DFT results

[r2SCAN] crystalline GaSb (F-43m) containing 6.25 Cd_Ga impurities per hundred Ga sites (1.1×10²¹ cm⁻³), without spin-orbit coupling, r2SCAN+rVV10 cell size and shape kept as before doping, periodically spaced neutral dopants (remark: the same calculation in HSE06 missed its lab check): theoretical energy gap change due to doping, between the band edges of host character = -0.022 eV